Calculated properties

substitutional Sb on the Ti site 1.0 Å below the Si-terminated C49-TiSi2(021) surface, a < c < b, off-site Sb after relaxation
functional: r2SCAN+rVV10 on rescaled rev-vdW-DF2 geometries
remark: the same calculation in rev-vdW-DF2 missed its lab check on pure metals; the real surface would probably be partly covered by its own adatoms; metastable, as the impurity lies lower away from the site; reference state: metastable, as a structure with a displaced host atom lies over 1 eV lower
energy of the impurity at this site relative to the same kind of site 4.5 Å deep (negative means more stable here): -3.55 eV